compound	case	theory	remark	result
bare TiN(100)	reaction [C4H9S]* + RuCpEt(CO)2 → [C4H9S]Ru(C5H5)Et(CO)* + CO (RuCpEt(CO)2 = dicarbonyl(cyclopentadienyl)(ethyl)ruthenium) at a full inhibitor layer of butanethiol (bound by BuSH → C4H9S* + ½ H2; 5.6 per nm²), 1.78 nm² cell, gas at 10 Pa	transition-state theory on rev-vdW-DF2//r2SCAN+rVV10	not checked against measurements; from a constrained structure, not a true saddle; its electronic state is in doubt; the reference layer relaxed to a lower form; with estimated vibrations	Arrhenius activation energy at 250 °C, relative to the adsorbed state 5.56 eV; log10 of the first-order rate constant for reaction of the adsorbed species, in s⁻¹, at 250 °C -41.6
amorphous HfO2 with 6.7 OH per nm²	reaction OH* + OctSH → C8H17S* + H2O (OctSH = 1-octanethiol), 2.39 nm² cell, gas at 10 Pa	transition-state theory on ωB97M-V//r2SCAN+rVV10	r2SCAN+rVV10 missed its lab check on sticking probabilities; a lower path may exist; one patch of a glass that a learned potential made	Arrhenius activation energy at 250 °C, relative to the adsorbed state 0.65 eV; log10 of the first-order rate constant for reaction of the adsorbed species, in s⁻¹, at 250 °C 5.9; common logarithm of the rate coefficient for the reverse process (per second) at 250 °C 10.5; log10 of the reactive uptake coefficient at 250 °C -0.7